Calculated properties

1. CH2CH2CH2CH2CH ring adsorbed on Al/Ru-terminated RuAl(110): rev-vdW-DF2 shortest interfacial C–Ru bond, adsorbate C to surface Ru 2.23 angstrom, shortest interfacial H–Ru bond, adsorbate H to surface Ru 1.80 angstrom, r_max(C–H), adsorbate-internal bonds 1.23 angstrom, longest carbon-carbon bond length in the adsorbate 1.55 angstrom